First-principles data

Compound & Space group & System & Theory & Remark & Result \\
\hline
MnPd$_{4}$ & I4/m, #87 & (001) surface plane, 3.9 Å film & HSE06 & not the ground state & mean density of states in a window of roughly ±0.2 eV centred on E$_{F}$ 0.338 states/eV per atom; spin polarization near E$_{F}$ -7.27 %; maximum site-projected spin moment 4.503 Bohr magnetons \\
Zn$_{5}$SeTe$_{4}$ & I$\bar{4}$m2, #119 & (100) surface plane, 8.5 Å film & HSE06 & - & ionization energy 5.77 eV \\
Ca$_{3}$Zn$_{2}$Ga$_{9}$ & C2/m, #12 & - & HSE06 & - & mean density of states in a window of roughly ±0.4 eV centred on E$_{F}$ 0.288 states/eV per atom \\
Ba4CaSn3O12 & Im-3m & neutral Ca-on-Sn antisite, 40-atom cell & optB88-vdW & - & mean density of states in a window of roughly ±0.4 eV centred on E$_{F}$ 0.839 states/eV per atom \\
ZrPdNiSn & F-43m & Nb substituting for Zr, 1 in 8 & HSE06 & - & mean density of states in a window of roughly ±0.4 eV centred on E$_{F}$ 0.316 states/eV per atom \\
BaSrLa$_{2}$CoTe$_{2}$O$_{12}$ & R3, #146 & - & r2SCAN & - & average volume per atom 13.4 Å^3/atom \\
ZrNbSb & Fmmm, #69 & - & HSE06 & - & mean density of states in a window of roughly ±0.4 eV centred on E$_{F}$ 0.418 states/eV per atom; G$_{H}$ 45.30 GPa; VRH-averaged elastic modulus E 122.8 GPa; VRH Poisson's ratio 0.355; longitudinal wave velocity of the polycrystalline aggregate 4.984 km/s; transverse acoustic velocity v$_{T}$ in polycrystalline form 2.363 km/s \\
TiW2NbSe8 & P-6m2 & - & r2SCAN & - & mean density of states in a window of roughly ±0.4 eV centred on E$_{F}$ 0.324 states/eV per atom \\
Sr$_{8}$PtBi$_{5}$ & I$\bar{4}$, #82 & neutral Sr vacancy (9-fold site), 28-atom cell & HSE06 & - & mean density of states in a window of roughly ±0.4 eV centred on E$_{F}$ 0.147 states/eV per atom \\
InAlS$_{3}$ & - & Se atom occupying a S lattice site (site 1 of 3) in a sheet, 1 in 24 & SCAN & - & CBM depth below vacuum 4.54 eV \\
Sc$_{2}$PAs & R$\bar{3}$m, #166 & - & AM05 & - & mean density of states in a window of roughly ±0.4 eV centred on E$_{F}$ 0.153 states/eV per atom \\
Rb$_{4}$KF$_{5}$ & I4/m, #87 & - & LDA & - & electron band mass 0.48 m0 \\
Hf$_{2}$TiSe$_{4}$Te$_{2}$ & - & 2D form & PBEsol & doubtful & mean density of states in a window of roughly ±0.4 eV centred on E$_{F}$ 0.285 states/eV per atom \\
Pd$_{7}$SnP$_{2}$ & Fmmm, #69 & - & r2SCAN & - & mean density of states in a window of roughly ±0.2 eV centred on E$_{F}$ 0.438 states/eV per atom \\
Ru$_{2}$Ir & P$\bar{3}$m1, #164 & - & PBEsol & - & mean density of states in a window of roughly ±0.2 eV centred on E$_{F}$ 0.832 states/eV per atom \\
h-ditungsten trinitride & - & B atom occupying a N lattice site (3-fold site), 1 in 24 & optB88-vdW & - & mean density of states in a window of roughly ±0.4 eV centred on E$_{F}$ 0.236 states/eV per atom \\
TiNi$_{7}$ & Fm$\bar{3}$m, #225 & - & SCAN+rVV10 & - & mean density of states in a window of roughly ±0.4 eV centred on E$_{F}$ 0.896 states/eV per atom; spin polarization near E$_{F}$ -63.00 %; maximum site-projected spin moment 0.985 Bohr magnetons \\
IrCoPtAl & P4mm, #99 & (110) surface plane, 5.9 Å film & SCAN+rVV10 & doubtful: it includes the strain energy of another functional's geometry & E$_{surf}$ 2.42 J/m2 \\
ScIn$_{3}$Si$_{4}$O$_{14}$ & R$\bar{3}$m, #166 & - & PBEsol & - & electron band mass 0.33 m0 \\
LaY$_{3}$Po$_{4}$ & Pm$\bar{3}$m, #221 & - & PET-MAD-S 1.6 (machine-learned potential) & - & enthalpy of formation -1.18 eV per atom \\
plutonium(III) chloride (PuCl$_{3}$) & - & Te atom occupying a Cl lattice site (2-fold site) in a sheet, 1 in 24 & SOGGA & doubtful & total magnetization of the cell 39 Bohr magnetons \\
Cu$_{2}$CdSiTe$_{3}$S & Pc, #7 & - & SevenNet-l3i5+D3(BJ) (machine-learned potential) & - & enthalpy of formation -0.20 eV per atom \\
magnesium dicarbide (MgC$_{2}$) & P4$_{2}$/mnm, #136 & Ti atom occupying a Mg lattice site, 1 in 16 & r2SCAN+rVV10 & - & calculated maximum gap around the Fermi energy 1.842 eV; calculated ε(lowest unoccupied) − ε(highest occupied) 0.322 eV \\
Sc$_{4}$SnC$_{2}$Se & P$\bar{6}$m2, #187 & - & HSE06 & - & mean density of states in a window of roughly ±0.4 eV centred on E$_{F}$ 0.183 states/eV per atom \\
Zr$_{2}$Ni$_{2}$GaSb & I$\bar{4}$2d, #122 & (110) surface plane, 10.5 Å film & r2SCAN & - & E$_{surf}$ 1.96 J/m2 \\
CsCl-type PdIn & - & Sb atom occupying a Pd lattice site, 1 in 16 & HSE06 & - & substitution energy 3.07 eV \\
Pd3Cu2 & P4/mmm & (101) surface, 10.8 Å film & HSE06 & - & calculated band gap 0.00 eV \\
InAl$_{2}$As$_{3}$ & Cc, #9 & (010) surface plane, 18.5 Å film & HSE03 & doubtful: it includes the strain energy of another functional's geometry & E$_{surf}$ 0.66 J/m2 \\
Li$_{4}$Sr$_{3}$Si$_{2}$N$_{6}$ & C2/m, #12 & neutral Sr vacancy (16-fold site), 45-atom cell & r2SCAN & - & average outward movement of the atoms coordinating the defect site -0.046 Å; displacement d$_{max}$ of the most displaced host atom 0.344 Å \\
cupric sulfate (CuSO$_{4}$) & - & 2D form & HSE06 & - & calculated ε(lowest unoccupied) − ε(highest occupied) 3.483 eV; maximum site-projected spin moment 0.751 Bohr magnetons \\
Co$_{2}$Cu$_{5}$Al$_{5}$ & P3m1, #156 & - & r2SCAN & - & mean density of states in a window of roughly ±0.4 eV centred on E$_{F}$ 0.396 states/eV per atom; spin polarization near E$_{F}$ -16.43 %; maximum site-projected spin moment 1.448 Bohr magnetons \\
LaPdCuSn$_{2}$ & P2$_{1}$/m, #11 & (010) surface plane, 6.7 Å film & r2SCAN & - & work function Φ 3.98 eV \\